We ran VASP (PBEsol) on WS2 grown at 950 °C (anion share 0.65) with Nb at a doping level of 10^20.4 cm⁻³ and found that its log₁₀ of the valence-band hole concentration in cm⁻³ is 20.40, its acceptor binding energy is 0.110 eV and its supersaturation expressed as a chemical potential difference is -0.237 eV.
We ran VASP (PBEsol) on GaAs doped to 10^15.4 cm⁻³ with zinc, grown at 600 °C in 10^−1 bar of hydrogen with the anion chemical potential a fraction 0.5 of the way from the anion-poor to the anion-rich limit, and subsequently annealed at 450 °C and found that its log₁₀ of the valence-band hole concentration in cm⁻³ is 16.42, its acceptor binding energy is 0.0212 eV and its supersaturation expressed as a chemical potential difference is -1.29 eV.
We ran VASP (PBEsol) on a crystal of germanium grown at 750 °C with gallium impurities at a density of 10^17.9 cm⁻³ and found that its log₁₀ of the valence-band hole concentration in cm⁻³ is 18.81, its acceptor binding energy is 0.00790 eV, its log10 dopant solubility [cm^-3] is 20.87 and its supersaturation expressed as a chemical potential difference is -1.16 eV.
We ran VASP (PBEsol) on Al-doped 4H-SiC (N_Al = 10^18 cm⁻³, T_growth = 1850 °C, anion share = 1) and found that its log₁₀ of the valence-band hole concentration in cm⁻³ is 17.45, its log₁₀ of the concentration of compensating charges in cm⁻³ is 13.53, its log10 dopant solubility [cm^-3] is 20.38 and its supersaturation expressed as a chemical potential difference is -1.48 eV.
When a crystal of silicon grown at 1000 °C with gallium impurities at a density of 10^20.1 cm⁻³ is calculated with VASP (PBEsol with hybrid band edges), the log₁₀ of the valence-band hole concentration in cm⁻³ is 20.10, the acceptor binding energy is 0.0431 eV and the supersaturation expressed as a chemical potential difference is 0.213 eV.
We ran HSE06 defect energies with mass action on MoS2 grown at 400 °C (anion share 0.3) with Nb at a doping level of 10^19.78 cm⁻³ and found that its log₁₀ of the valence-band hole concentration in cm⁻³ is 18.72 and its supersaturation expressed as a chemical potential difference is 0.0799 eV.
When ZnSe:N (10% ZnS, [N] = 10^16 cm⁻³, growth temperature 1000 °C, anion share 0.4) is calculated with HSE (33% exact exchange) defect energies in mass action, the log₁₀ of the valence-band hole concentration in cm⁻³ is 15.98 and the log₁₀ of the concentration of compensating charges in cm⁻³ is 13.66.
When CuBr:Li (50% CuI, [Li] = 10^16.35 cm⁻³, growth temperature 225 °C, anion share 0.95) is calculated with HSE (33% exact exchange) defect energies in mass action, the log₁₀ of the valence-band hole concentration in cm⁻³ is 19.94.